Computed values

Within r2SCAN, FeCo3Pd2(11-20) (space group #156) (6.5 Å thick film) is found to have a total magnetic moment per atom of 1.59 μB/atom.

LuWN3 (space group R3c) was studied in SevenNet-0 (machine-learned potential), where its cell volume per atom equals 12.4 Å3/atom.

Within PBEsol, YScTa2Ir4Sb3P (space group #6) is found to have a CBM effective mass of 0.63 m_e.

Within r2SCAN, MnZnSnO4 (space group #74) is found to have a DOS within ~0.4 eV of EF of 0.161 states/eV per atom and a maximum spin magnetic moment on a single atom of 4.465 μ_B.

Within HSEsol, ScZrCoZn (space group F-43m) is found to have a DOS within ~0.4 eV of EF of 0.440 states/eV per atom.

SrCoAsO6(11-20) (space group #149) (7.3 Å thick film) was studied in HSE06, where its total magnetic moment per atom equals 0.22 μB/atom.

NdAl2Ge2 (space group #164) was studied in r2SCAN, where its DOS within ~0.2 eV of EF equals 0.948 states/eV per atom, its spin polarization near the Fermi level equals 77.21 % and its maximum spin magnetic moment on a single atom equals 2.990 μ_B.

The (10-10) surface of CoAl5 (space group P-3m1) (9.7 Å film) was studied in LDA (remark: doubtful), where its WF equals 4.18 eV.

The (010) surface of TiGa2F8 (space group C2/m) (10.3 Å film) was studied in HISS+SOC (remark: doubtful: it includes the strain energy of another functional's geometry), where its surface energy σ equals 0.35 J m⁻².

A neutral Ga-on-Zn antisite in Zn2Ga3Al6 (space group R-3m) (44-atom cell) was studied in r2SCAN+SOC, where its DOS within ~0.4 eV of EF equals 0.339 states/eV per atom.

The (110) surface of VIr2Zn (space group P4/mmm) (7.9 Å film) was studied in HSEsol, where its calculated energy band gap equals 0.00 eV.

Ag substituting for Zn (site 1 of 2) in Sr2Zn2As3 (space group C2/m) (1 in 12) was studied in PET-MAD-S 1.6+D3(BJ) (machine-learned potential), where its energy of substitution equals 0.85 eV.

Within LDA, MgSnZn2O4(010) (space group #8) (6.7 Å thick film) is found to have a VBM depth below vacuum of 5.02 eV.

Mg2PdBi (space group #123) was studied in optB88-vdW, where its DOS within ~0.4 eV of EF equals 0.360 states/eV per atom.

Rh4Pt (space group I4/m) was studied in HSE06, where its calculated energy band gap equals 0.00 eV.

Within PBEsol, a neutral Cu-on-Si antisite (4-fold site) in Ca2Pt4CuSi3 (space group P-4m2) (30-atom cell) is found to have a DOS within ~0.4 eV of EF of 0.481 states/eV per atom.

ZrNbSi(010) (space group #62) (3.6 Å thick film) was studied in PBEsol, where its WF equals 3.48 eV.

Ti5As2S (space group #55) was studied in r2SCAN, where its E_form equals -1.09 eV atom⁻¹.

Within HSEsol, ordered Mg0.5Hg0.5S(010) (space group #26) (14.0 Å thick film) is found to have a VBM depth below vacuum of 6.86 eV.

Within PBEsol, MgSn5(10-10) (space group #189) (9.8 Å thick film) is found to have a WF of 3.99 eV.

Within r2SCAN+rVV10, TiMnGa4 (space group P4/mmm) is found to have a DOS within ~0.4 eV of EF of 0.274 states/eV per atom.

NiCuAl2 (space group #225) was studied in PBEsol, where its E_form equals -0.46 eV atom⁻¹.

Within AM05, a neutral Te-on-Zn antisite (next to 1 S and 3 Te) in Zn4STe3 (space group Amm2) (32-atom cell, from the pure elements) (remark: doubtful: it includes the strain energy of another functional's geometry) is found to have a formation enthalpy of 2.37 eV.

Within GAM, PtCu3(100) (space group #139) (5.6 Å thick film) is found to have a DOS within ~0.2 eV of EF of 0.306 states/eV per atom.